DFT results

r2SCAN on HSE06 geometries gives a Ti dopant on a Zr site in baddeleyite (ZrO2) (charge -1, spin 1/2, about C1 symmetry, nucleus: Zr with 7 O at 2.06 to 2.29 Å, 3.43 Å from the atom with the most spin) (remark: hardly checked against measurements for such a metal; the isotropic part lacks core polarization; in a test radical the isotropic part was over 25% off the all-electron value) an axial ⁹¹Zr hyperfine coupling b (A∥ = a + 2b) of -0.24 MHz.